Simulation summary

non-crystalline In-Ga oxide of metal composition In:Ga = 2:1, In atom (neighbours O at 2.11, 2.11, 2.15, 2.21 and 2.55 Å; H at 1.79 Å; nearest metal Ga at 3.10 Å; 1.79 Å from the defect) at interstitial H (charge -1; as H on metal; nearest metals In at 1.8 Å, In at 1.8 Å, Ga at 3.0 Å, Ga at 3.1 Å and In at 3.3 Å); LAK on r²SCAN geometries (remark: such values missed their lab check, which had only other elements; a learned potential made the glass; usually not the lowest form at this charge); quadrupole coupling C_Q of ¹¹⁵In 295 MHz; field-gradient asymmetry η 0.60
non-crystalline In-Zn oxide of metal composition In:Zn = 5:1, In atom (bonded to 6 O at 2.09 to 2.33 Å), non-defective cell, melt-quench realization 3; r²SCAN with semicore states (remark: such values missed their lab check, which had only other elements; a learned potential made the glass); quadrupole coupling C_Q of ¹¹⁵In -257 MHz
amorphous multicomponent oxide with In, Ga and Zn cations in a mole ratio of 4:1:1, In atom (bonded to 5 O at 2.01 to 2.19 Å), non-defective cell, melt-quench realization 7; LAK on r²SCAN geometries (remark: such values missed their lab check, which had only other elements; a learned potential made the glass); quadrupole coupling C_Q of ¹¹⁵In 286 MHz
amorphous In2O3, In atom (bonded to 5 O; to 6 O without the defect; 2.18 Å from the defect) at an O vacancy (charge 0; the missing O was bonded to 4 In; nearest metals In at 1.8 Å, In at 1.9 Å, In at 2.2 Å, In at 2.9 Å and In at 3.5 Å); HSE06 on r²SCAN geometries (remark: such values missed their lab check, which had only other elements; a learned potential made the glass; it may ionize in a larger cell); quadrupole coupling C_Q of ¹¹⁵In -210 MHz
amorphous In-Ga-Zn oxide (In:Ga:Zn = 1:4:1), In atom (bonded to 6 O; 3.68 Å from the defect) at an O vacancy holding one H (charge +1; as H on metal; the missing O was bonded to 2 Ga and 1 Zn; nearest metals Ga at 1.9 Å, Ga at 1.9 Å, Zn at 2.3 Å, Zn at 3.6 Å and Zn at 3.7 Å); DFT-r2SCAN (remark: such values missed their lab check, which had only other elements; a learned potential made the glass); quadrupole coupling C_Q of ¹¹⁵In -94 MHz; field-gradient asymmetry η 0.60
amorphous multicomponent oxide with In, Ga and Zn cations in a mole ratio of 1:3:2, In atom (bonded to 6 O; 3.93 Å from the defect) at interstitial H (charge -1; as a hydroxyl; nearest metals Ga at 2.5 Å, Zn at 2.5 Å, Zn at 2.6 Å, Ga at 2.7 Å and In at 2.9 Å); HSE06 on r²SCAN geometries (remark: such values missed their lab check, which had only other elements; a learned potential made the glass; metals trap two of the electrons, and in HSE06 such forms are almost never as stable as charge +1; includes a lasting rearrangement of the glass); quadrupole coupling C_Q of ¹¹⁵In -81 MHz
non-crystalline In-Ga oxide of metal composition In:Ga = 3:1, In atom (with a share of the trapped electrons; neighbours O at 2.14, 2.19, 2.22 and 2.32 Å; nearest metal In at 2.96 Å; 2.68 Å from the defect) at interstitial H (charge -1; as a hydroxyl; nearest metals Ga at 2.4 Å, In at 2.6 Å, In at 2.7 Å, In at 2.8 Å and In at 2.9 Å); LAK on r²SCAN geometries (remark: such values missed their lab check, which had only other elements; a learned potential made the glass; metals trap two of the electrons, and in HSE06 such forms are almost never as stable as charge +1; includes a lasting rearrangement of the glass; the sign means little, as η is near 1); quadrupole coupling C_Q of ¹¹⁵In 275 MHz; field-gradient asymmetry η 0.93
amorphous multicomponent oxide with In, Ga and Zn cations in a mole ratio of 2:1:2, In atom (bonded to 6 O; 3.27 Å from the defect) at interstitial H (charge -1; as H on metal; nearest metals Zn at 1.6 Å, Ga at 1.8 Å, In at 2.8 Å, In at 3.1 Å and In at 3.3 Å); DFT-r2SCAN (remark: such values missed their lab check, which had only other elements; a learned potential made the glass; usually not the lowest form at this charge; the sign means little, as η is near 1); quadrupole coupling C_Q of ¹¹⁵In -148 MHz; field-gradient asymmetry η 0.90
amorphous multicomponent oxide with In, Ga and Zn cations in a mole ratio of 2:1:3, In atom (bonded to 5 O; to 6 O without the defect; 3.85 Å from the defect) at an O vacancy (charge +2; the missing O was bonded to 1 Ga and 3 Zn; nearest metals Zn at 2.3 Å, Zn at 2.4 Å, Zn at 2.6 Å, Ga at 3.0 Å and Zn at 3.4 Å); LAK on r²SCAN geometries (remark: such values missed their lab check, which had only other elements; a learned potential made the glass); quadrupole coupling C_Q of ¹¹⁵In -356 MHz
non-crystalline In-Ga oxide of metal composition In:Ga = 1:2, In atom (bonded to 5 O; 3.96 Å from the defect) at an O vacancy holding one H (charge +1; as H on metal; the missing O was bonded to 3 In and 1 Ga; nearest metals Ga at 1.9 Å, In at 2.1 Å, In at 2.3 Å, In at 2.7 Å and In at 3.6 Å); HSE06 on r²SCAN geometries (remark: such values missed their lab check, which had only other elements; a learned potential made the glass); quadrupole coupling C_Q of ¹¹⁵In 215 MHz
amorphous In-Ga-Zn oxide (In:Ga:Zn = 10:1:1), In atom (bonded to 6 O; 2.63 Å from the defect) at interstitial H (charge -1; as a hydroxyl; nearest metals In at 2.6 Å, In at 2.6 Å, In at 2.7 Å, In at 2.8 Å and In at 3.1 Å); DFT-r2SCAN (remark: such values missed their lab check, which had only other elements; a learned potential made the glass; it may ionize in a larger cell; metals trap two of the electrons, and in HSE06 such forms are almost never as stable as charge +1; the sign means little, as η is near 1); quadrupole coupling C_Q of ¹¹⁵In 119 MHz; field-gradient asymmetry η 0.97
non-crystalline In-Zn oxide of metal composition In:Zn = 1:3, In atom (bonded to 5 O at 2.07 to 2.26 Å), non-defective cell, melt-quench realization 7; r²SCAN with semicore states (remark: such values missed their lab check, which had only other elements; a learned potential made the glass); quadrupole coupling C_Q of ¹¹⁵In -208 MHz